Simulation summary

Crystal & Space group & Functional & Remark & Result \\
\hline
GaN/In0.125Al0.1875Ga0.6875N, strained to GaN (10−10) & - & HSE06 + spin-orbit coupling & this method failed a lab check: barrier for holes & valence band offset ΔEv (positive if lower in In0.125Al0.1875Ga0.6875N) 0.027 eV \\
SrCaLa2Pt & P4/mmm & DFT (r2SCAN) & - & η of the EFG at La 0.27 \\